DFT (PBEsol) gives Ni₂Zn₂Ge (space group P-3m1) a lowest q = 0 optical phonon frequency ν_opt (minus sign if imaginary) of 122.7 cm^-1, a basal-plane ρe-ph at room temperature of 7.793 μΩ cm, a phonon resistivity ρph parallel to c at room temperature of 13.26 μΩ cm, an electron-phonon coupling constant λ of 0.297 and an electron mean free path (EMFP) at room temperature of 10.51 nm.